Calculated properties

PBEsol on rescaled r2SCAN geometries gives a freestanding [001]-oriented nanowire, 0.43 nm in diameter, of titanium silicide TiSi₂ in Fddd (axes chosen so that a < b < c, 9-atom Ti₃Si₆ repeat unit, axial transport at 300 K) (remark: not checked against measurements; partly reconstructed from the ideal cut) a Sharvin conductance of 0.833 G₀, a ballistic conductance per unit cross-sectional area of 0.441 ×10¹⁵ S/m², a ballistic conductance per area normalized to the bulk value of 0.818, a conductivity ratio σ/σ_bulk assuming equal, constant relaxation times of 0.280 and a majority-spin fraction of the ballistic conductance of 58 %.